DFT results

* tetragonal Cu2CdTiS4 (I-42m, #121), (100) facet, 5.4 Å thick film: DFT (PBEsol) surface energy 0.73 J/m2
* NaTaN2 (R-3m), (11-20) surface, 7.8 Å film: HSE06@PBE calculated smallest direct gap 2.091 eV